Simulation summary

Crystal; Space group; Functional; Linear pressure coefficient of Eg [meV/GPa]; Theoretical band gap volume deformation potential [eV]; Theoretical hydrostatic deformation potential of the lowest direct gap (dE/d ln V) [eV]; Incompressibility K [GPa]
Cs2NaYCl6; Fm-3m; r2SCAN+rVV10; -7.6; 0.19; 0.19; 24.5
α-Li₃AlF₆; -; DFT-r2SCAN; 107; -7.11; -7.11; 66.4